Q: What does r2SCAN meta-GGA give for CaAl2SiSn (P3m1)?
A: The resistivity at 300 K is 68.0 μΩ cm.